Computed values

Task: estimate the DD-RSH-CAM result for rhodium substituting for hafnium in HfZrO4 (HZO) (space group P-1, no. 2) (ordered phase of the alloy) (remark: this charge state isn't settled).
Answer: distance between Rh and its nearest neighbor O in the +5 charge state 1.84 angstrom, distance of the Rh atom from the lattice site, charge +5 0.34 angstrom, distance between Rh and its nearest neighbor O in the +3 charge state 1.84 angstrom, distance of the Rh atom from the lattice site, charge +3 0.42 angstrom, distance between Rh and its nearest neighbor O in the +1 charge state 1.91 angstrom and distance of the Rh atom from the lattice site, charge +1 0.29 angstrom

Task: estimate the ωB97X-D3(BJ) result for GaH2F + H2 → GaH3 + HF (gas-phase protonolysis).
Answer: first reactant's reacting Ga–F bond length 1.76 angstrom, Mayer bond order (MBO) of the reactive Ga–F bond in the first reactant 0.95, atomic charge of Ga in the first reactant from Hirshfeld population analysis 0.54 e, length of the H-H bond of the second reactant that undergoes reaction 0.76 angstrom and Mayer bond order of the reacting H–H bond in the second reactant 1.00